DFT results

compound  system  functional  strain energy per atom [meV/atom]  τ_shear [GPa]
kappa-Al2O3  [001]–[010] shear strain: +1.5%  DFT (PBE)  0.652  1.493